Computed values

| crystal | symmetry | case | functional | remark | result |
|---|---|---|---|---|---|
| In₂Ga₆N | Fm3̄m | - | TM | doubtful | density of states within about 0.2 eV of the Fermi energy 0.352 states/eV per atom |
| Lu3In5 | Cmmm | on the lattice of Sc3In5 | DFT (LDA) | - | density of states within about 0.2 eV of the Fermi energy 0.481 states/eV per atom |
| CdSe | Fm-3m | +1.5% uniaxial strain along [001], other dimensions held | AM05 | - | density of states within about 0.2 eV of the Fermi energy 0.312 states/eV per atom; avg. Fermi velocity vF 4.035 10⁵ m/s; E_strained − E_unstrained 1.317 meV/atom; uniaxial stress (tension positive) 1.535 GPa |
| Cu₃Zn₄ | I4/mmm | - | MS-B86bl | - | density of states within about 0.2 eV of the Fermi energy 0.230 states/eV per atom |
| GaZnMn₄C₂ | P6̄m2 | - | DFT-r2SCAN | - | density of states within about 0.2 eV of the Fermi energy 0.356 states/eV per atom; spin polarization near the Fermi level -27.43 %; largest on-site spin moment 2.722 μB |
| AgAu | P2₁/m | - | PBEsol+SOC | - | density of states within about 0.2 eV of the Fermi energy 0.264 states/eV per atom; avg. Fermi velocity vF 11.19 10⁵ m/s |
| PdCo₅ | P3̄m1 | - | LAK | - | density of states within about 0.2 eV of the Fermi energy 0.702 states/eV per atom; spin polarization near the Fermi level -64.82 %; largest on-site spin moment 2.045 μB |
| V₂La₂C₃ | C2/m | - | DFT-r2SCAN | - | density of states within about 0.2 eV of the Fermi energy 0.594 states/eV per atom |
| TiMnLaGe₂ | I4̄m2 | - | optB88-vdW | - | density of states within about 0.2 eV of the Fermi energy 0.622 states/eV per atom; spin polarization near the Fermi level -40.60 %; largest on-site spin moment 2.336 μB |
| PtCoNb₆ | Pm3̄ | - | mTASK | - | density of states within about 0.2 eV of the Fermi energy 0.651 states/eV per atom; spin polarization near the Fermi level 6.44 %; largest on-site spin moment 1.907 μB |
| Cr₂Ta₅ | R3̄m | - | rSCAN | - | density of states within about 0.2 eV of the Fermi energy 1.016 states/eV per atom |
| Sn₂In₃Pd₄ | C2/m | - | vdW-DF-cx | - | density of states within about 0.2 eV of the Fermi energy 0.372 states/eV per atom |
| Cd₃Ag₃Mg₂ | P6̄m2 | [11̄00] axis strained uniaxially by +1.6% | r2SCAN+rVV10 | - | density of states within about 0.2 eV of the Fermi energy 0.299 states/eV per atom |
| ordered YTa₀.₅Nb₀.₅Sn | P4̄m2 | - | HISS | - | density of states within about 0.2 eV of the Fermi energy 0.803 states/eV per atom |
| MgIrRuCoC | Pmmm | - | OFR2 | - | density of states within about 0.2 eV of the Fermi energy 0.636 states/eV per atom |
| Pb₃CoSc₃Ge₂ | P6̄2m | - | DFT (LDA) | - | density of states within about 0.2 eV of the Fermi energy 0.870 states/eV per atom; largest on-site spin moment 0.000 μB |
| elemental tin | Pm3̄n | - | OFR2 | doubtful: the k-mesh, or the interpolation on it, may be too coarse | density of states within about 0.2 eV of the Fermi energy 0.588 states/eV per atom |
| ordered BaZn₀.₅Cd₀.₅ | Imm2 | - | HSE12s+SOC | doubtful | density of states within about 0.2 eV of the Fermi energy 0.844 states/eV per atom |
| CuPdHf | I4mm | (110)-plane biaxial strain: -1% | WC | - | density of states within about 0.2 eV of the Fermi energy 0.399 states/eV per atom; avg. Fermi velocity vF 4.938 10⁵ m/s |
| Ga₄AgCuPt₂ | Pm | constrained to the Pt₂AgAuGa₄ lattice | vdW-DF2 | - | density of states within about 0.2 eV of the Fermi energy 0.304 states/eV per atom |
| platinum ditelluride | P6₃mc | - | SCAN | - | density of states within about 0.2 eV of the Fermi energy 0.309 states/eV per atom |
| ordered Sn₀.₅Ge₀.₂₅Si₀.₂₅P | I4̄ | - | SCAN+rVV10 | - | density of states within about 0.2 eV of the Fermi energy 0.143 states/eV per atom |
| VNb₂Ta₂C₅ | R3m | (0001)-plane biaxial strain: -0.75% | DFT-r2SCAN | - | density of states within about 0.2 eV of the Fermi energy 0.375 states/eV per atom; ⟨σ∥⟩ (tension positive) -4.633 GPa |
| Ir2Ni2GeSi | P4mm | - | PBEsol+SOC | - | density of states within about 0.2 eV of the Fermi energy 0.832 states/eV per atom |
| Co₂Nb₃TiSi₄ | C2 | - | DFT-r2SCAN | - | density of states within about 0.2 eV of the Fermi energy 0.688 states/eV per atom; Voigt–Reuss–Hill shear modulus 131.2 GPa; E_VRH 326.1 GPa; Poisson's ratio from the Hill-averaged bulk and shear moduli 0.242; polycrystalline P-wave velocity 7.627 km s⁻¹; isotropic aggregate VS 4.448 km s⁻¹ |
| AlIn₂TiO₆ | R3 | - | LAK | - | density of states within about 0.2 eV of the Fermi energy 0.446 states/eV per atom; spin polarization near the Fermi level 95.47 %; largest on-site spin moment 0.818 μB |
| Ni₃Ag₃Co₂ | Amm2 | - | DFT (LDA) | - | density of states within about 0.2 eV of the Fermi energy 1.037 states/eV per atom; spin polarization near the Fermi level -67.83 %; largest on-site spin moment 1.652 μB |
| Ni₂RhIr₇ | P3m1 | - | optB86b-vdW | doubtful: the average over energy may be far from the value at the Fermi level itself, and can even change the other way | density of states within about 0.2 eV of the Fermi energy 1.408 states/eV per atom |
| IrBaO₂ | Cmcm | (010)-plane biaxial strain: +1% | rVV10+SOC | - | density of states within about 0.2 eV of the Fermi energy 0.416 states/eV per atom |
| Pd₃Au | Cmmm | at a pressure of 6 GPa | optB88-vdW | - | density of states within about 0.2 eV of the Fermi energy 1.475 states/eV per atom; avg. Fermi velocity vF 2.668 10⁵ m/s |
| GaNi₂Ti | P4/mmm | - | DFT-r2SCAN | - | density of states within about 0.2 eV of the Fermi energy 0.738 states/eV per atom; avg. Fermi velocity vF 2.904 10⁵ m/s |
| Cu₃Ti₂ | I4/mmm | applied [001]–[100] shear of +2.25% | DFT-HSE06 | - | density of states within about 0.2 eV of the Fermi energy 0.406 states/eV per atom; spin polarization near the Fermi level -13.54 %; largest on-site spin moment 0.614 μB |